## bare Ru(0001), surface Ru atom (bonded to 9 Ru, and to Mo of the adsorbate; level with the adsorbate-free surface's top heavy atom; one of 2 alike) beside intact adsorbed Mo(C6H6)2, coverage 0.99 per nm²
PBEsol ΔSCF on r²SCAN+rVV10 geometries results
remark: its lab check passed, but had no case like this; partly dissociated, with a bond stretched by over 18%; at best metastable, as a reacted form is lower
Ru 3d5/2 core-level binding energy (CLBE, Fermi-level reference, aligned to one measured peak): 279.70 eV
EB(Ru 3d5/2) − EB(substrate Ru 3d5/2): -0.30 eV